DFT results

When the recoil ejection of O from the surface of bare α-quartz SiO2(0001), closed by siloxane bridges (kick 25° from the outward normal at a random open azimuth to the O atom, which has 2 O-Si bonds to the surface and is outermost, 1.44 nm² cell at 0 K, one trajectory after a recoil of 11.57 eV) is calculated with r2SCAN molecular dynamics, the F_restoring on O at t = 5.47 fs is 6.67 eV/Å, the F_restoring on O at t = 11.01 fs is 7.40 eV/Å, the F_restoring on O at t = 20.35 fs is 1.61 eV/Å, the F_restoring on O at t = 33.13 fs is 0.67 eV/Å, the F_restoring on O at t = 50.49 fs is 0.02 eV/Å and the F_restoring on O at t = 66.17 fs is 0.09 eV/Å.
When the recoil ejection of O from the surface of (100) surface of TiN, initially bare, with 5.6 oxygen atoms added per square nanometer (kick along the outward normal to the O atom, which has 2 O-Ti bonds to the surface and is outermost, 0.71 nm² cell at 0 K, one trajectory after a recoil of 9.942 eV) is calculated with r2SCAN molecular dynamics, the F_restoring on O at t = 5.08 fs is 6.00 eV/Å, the F_restoring on O at t = 11.17 fs is 5.95 eV/Å, the F_restoring on O at t = 17.88 fs is 2.38 eV/Å, the F_restoring on O at t = 27.99 fs is 1.55 eV/Å, the F_restoring on O at t = 40.73 fs is 0.90 eV/Å and the F_restoring on O at t = 53.53 fs is 0.40 eV/Å.